Q: What does r2SCAN+rVV10 give for Ge5STe4 (space group Imm2)?
A: The magnetic moment per atom is 0.0 μ_B/atom.

Task: estimate the r2SCAN+rVV10 result for As7Cl3 (space group P-3).
Answer: magnetic moment per atom 0.0 μ_B/atom

Q: What does r²SCAN give for La10Os7Ir3Si10 (space group Pmm2)?
A: The magnetic moment per atom is 0.0 μ_B/atom.

Q: What does HSE06+D3 give for Be2CuGaTe4 (space group I-4)?
A: The magnetic moment per atom is 0.0 μ_B/atom.

Task: estimate the r2SCAN+U result for FeGeO3 (space group P1).
Answer: magnetic moment per atom 0.0 μ_B/atom

Q: What does r²SCAN give for Ba2O7Pb2Zn (space group P-421m)?
A: The magnetic moment per atom is 0.0 μ_B/atom.

Task: estimate the r²SCAN result for CaSiP2 (space group P41212).
Answer: magnetic moment per atom 0.0 μ_B/atom

Q: What does r²SCAN give for Ba5H18K2Mg3 (space group R-3m)?
A: The magnetic moment per atom is 0.0 μ_B/atom.

Task: estimate the r2SCAN+rVV10 result for Li3Ag4Cd6In7S20 (space group I-4).
Answer: magnetic moment per atom 0.0 μ_B/atom

Q: What does r2SCAN+rVV10 give for Mo6Na2S3Se3 (space group P31m)?
A: The magnetic moment per atom is 0.0 μ_B/atom.

Task: estimate the HSE result for HfSSe3Zr (space group P3m1).
Answer: magnetic moment per atom 0.0 μ_B/atom

Q: What does r²SCAN give for Ca5Ge2Po2 (space group I41/acd)?
A: The magnetic moment per atom is 0.0 μ_B/atom.

Task: estimate the r2SCAN+U result for FeAl(AsO4)2 (space group C2/m).
Answer: magnetic moment per atom 0.0 μ_B/atom

Task: estimate the r2SCAN+U result for Cu3ScO6 (space group Ia-3).
Answer: magnetic moment per atom 0.0 μ_B/atom

Task: estimate the r2SCAN+rVV10 result for WB2S4 (space group P-6m2).
Answer: magnetic moment per atom 0.0 μ_B/atom

Q: What does r²SCAN give for Fe2Pd5Pt2 (space group Cm)?
A: The magnetic moment per atom is 1.0 μ_B/atom.